DFT results

DFT-PBE run on ZrSnTe4, sheet, +3.2% biaxial strain in its plane finished: vacuum work function = 5.39 eV
r2SCAN+rVV10 run on hexagonal GeSb₂Te₄, in the unit cell of SnSb₂Te₄ finished: calculated E_gap = 0.39 eV
DFT-PBE run on PbGe (F-43m) finished: bulk modulus B_0 = 36 GPa
DFT-PBE run on ordered Sn₀.₅Ge₀.₂₅Si₀.₂₅ (No. 25), uniaxially strained by -1% along [001] finished: a-axis length = 4.299 Å, lattice parameter b = 4.358 Å, unit cell dimension c = 6.129 Å, mass per unit volume = 4.890 g/cc, mean distance to the closest neighbouring atom = 2.584 Å, min. Ge–1NN distance = 2.515 Å
rev-vdW-DF2 run on Pb₄SSe₂Te (No. 6) finished: average electron effective mass = 0.36 m_0
rigid-ion Morse (force field) run on anatase TiO2 (I41/amd), +1.5% shear strain between [100] and [001] finished: ΔE vs. the undeformed cell = 0.595 meV atom⁻¹, shearing stress = 1.112 GPa
PBE0@PBE run on CaHI, sheet finished: IP = 7.47 eV
SevenNet-l3i5 (machine-learned potential) run on ordered CuS₀.₅Se₀.₅ (No. 156), -1% equibiaxial strain in (100) finished: ΔE vs. the undeformed cell = 0.787 meV atom⁻¹, average in-plane stress (σ_xx + σ_yy)/2 (tensile > 0) = -0.761 GPa
PBE+D3(BJ) run on RbNaO₈Br₂ (No. 160) (remark: doubtful) finished: E_form = -0.30 eV per atom
MACE-MPA-0 (machine-learned potential) run on Cd₂Hg₂Se₃Te (No. 6) finished: volume = 32.2 Å³ per atom
DFT-PBEsol run on AuNaTe4 (P2/c) finished: mass per unit volume = 6.581 g/cc, mean distance to the closest neighbouring atom = 2.745 Å, a-axis length = 9.579 Å, lattice parameter b = 4.427 Å, unit cell dimension c = 10.07 Å, angle β between the conventional lattice vectors a and c = 120.3 °
HSE06+D3(BJ)-ATM run on ZrTiN2O (Cc), -3% biaxial strain in the (001) plane finished: calculated direct band gap = 3.075 eV